DFT results

We ran HSE06 on an atomically thin sheet of Bi1 Sb1 Se1 Te2 (remark: doubtful) and found that its electron affinity is 4.26 eV. When a (110) thin film of SnO₂ (stannic oxide) (roughly 7 Å in thickness, outermost Sn sites occupied by Zr) is calculated with PBE, the electron affinity is 4.03 eV. When a Ga1 O3 Sc1(100) slab in #12 (thickness t = 12.7 Å) is calculated with HSE06, the electron affinity is 2.48 eV. When an atomically thin sheet of skippenite (Bi₂Se₂Te) in #166 (3 layers thick) is calculated with PBE, the electron affinity is 4.57 eV.